Simulation summary

r2SCAN+rVV10 gives a single Mo adatom on two layers of pseudomorphic Nb on W(110) (remark: this method missed its lab check on metal adatoms; the added element's arrangement is assumed) an adsorption energy relative to the free atom (negative = bound) of -3.740 eV.

rev-vdW-DF2 predicts that one Mo atom adsorbed on bare NiSi(010) (Pnma, b < a and b < c) (remark: the same calculation in r2SCAN+rVV10 missed its lab check on metal adatoms; the thin slab distorts; the surface is metastable, as it has a lower form) has an adsorption energy relative to the free atom (negative = bound) of -5.949 eV.

PBEsol gives a single Mn atom adsorbed on monolayer 1T-HfS2 (remark: the same calculation in r2SCAN+rVV10 missed its lab check on metal adatoms) an adsorption energy relative to the free atom (negative = bound) of -3.407 eV.

rev-vdW-DF2 predicts that a single C adatom on uncoated AlN(10-10) (remark: not checked against measurements; the program warned about an electronic state) has an adsorption energy relative to the free atom (negative = bound) of -4.513 eV.

PBEsol predicts that a single Bi adatom on Mo(110) (remark: the same calculation in r2SCAN+rVV10 missed its lab check on metal adatoms) has an adsorption energy relative to the free atom (negative = bound) of -4.639 eV.

HSE06+D3(BJ)//r2SCAN+rVV10 predicts that a single Ru adatom on uncoated GaN(10-10) (remark: the same calculation in r2SCAN+rVV10 missed its lab check on metal adatoms) has an adsorption energy relative to the free atom (negative = bound) of -2.758 eV.

r2SCAN+rVV10 predicts that a single Pt adatom on one layer of pseudomorphic Pt on Ir(111) (remark: this method missed its lab check on metal adatoms; the added element's arrangement is assumed) has an adsorption energy relative to the free atom (negative = bound) of -4.501 eV.

PBEsol gives F_1 on monolayer MoS2 (remark: not checked against measurements) an adsorption energy relative to the free atom (negative = bound) of -1.902 eV.